{"compound": "Cu4Ge4Zr3", "space_group": "Immm", "method": "DFT-r2SCAN", "bulk modulus [GPa]": 143}
{"compound": "forsterite (Mg2SiO4)", "space_group": "Pnma", "method": "r²SCAN+U", "bulk modulus [GPa]": 132, "observed": "bulk modulus = 129 GPa (olivine, adiabatic)"}
{"compound": "Th5PSe4", "space_group": "C2/m", "method": "DFT-r2SCAN", "bulk modulus [GPa]": 105}
{"compound": "B6Ba2O12Pb", "space_group": "R-3", "method": "DFT-r2SCAN", "bulk modulus [GPa]": 50}
{"compound": "IrTe2", "space_group": "P-3m1", "method": "r²SCAN+rVV10", "bulk modulus [GPa]": 63, "observed": "bulk modulus = 126 GPa"}
{"compound": "Co9Cu3O16", "space_group": "C222", "method": "r²SCAN+U", "bulk modulus [GPa]": 212}
{"compound": "Pt15RuSi8", "space_group": "F-43m", "method": "DFT-r2SCAN", "bulk modulus [GPa]": 233}
{"compound": "ScV2O6", "space_group": "Pc", "method": "r²SCAN+U", "bulk modulus [GPa]": 132}
{"compound": "Pb3Sc5", "space_group": "P63/mcm", "method": "DFT-r2SCAN", "bulk modulus [GPa]": 73}
{"compound": "GaGe3LaRh6", "space_group": "P-6m2", "method": "DFT-r2SCAN", "bulk modulus [GPa]": 186}
{"compound": "Er5Pd2Sc2Te2", "space_group": "Imm2", "method": "DFT-r2SCAN", "bulk modulus [GPa]": 71}
{"compound": "GeMn2", "space_group": "Pnma", "method": "DFT-r2SCAN", "bulk modulus [GPa]": 72}